DFT results

[PBEsol] YCuSb₂(100) in P4/nmm, slab thickness = 4.3 Å: surface energy = 0.88 J/m²
[r²SCAN+SOC] Ba2As in Fm-3m, (110) surface, 13.6 Å film (remark: doubtful: it includes the strain energy of another functional's geometry): surface energy = 0.48 J/m²
[rMS-RPBEl] W₂MoGe₂Si₄(110) in I4mm, slab thickness = 9.1 Å (remark: doubtful: it includes the strain energy of another functional's geometry): surface energy = 2.20 J/m²
[MS-PBEl] AuAg2Sn in I-4m2, (100) surface, 6.5 Å film (remark: doubtful: it includes the strain energy of another functional's geometry): surface energy = 0.75 J/m²